First-principles data

PBEsol run on MnCr3Co4Ge4 (space group C2/m) finished: formation enthalpy = -0.13 eV per atom